Simulation summary

Calculations on the CH3CHNHCH3 adsorbate on the Co/Si-terminated CoSi2(110) facet with rev-vdW-DF2 yield a shortest bond from adsorbate C to surface Si of 1.96 Å, a shortest bond from adsorbate N to surface Si of 1.99 Å, a C-C bond length within the adsorbate of 1.52 Å and a longest C-N bond length within the adsorbate of 1.50 Å.

Calculations on CO adsorbed on Ni/Si-terminated NiSi(111) precovered with 13.0 Si per nm² (1.16 nm² cell) with rev-vdW-DF2 yield a shortest bond from adsorbate C to surface Si of 1.95 Å and a C-O bond length within the adsorbate of 1.21 Å.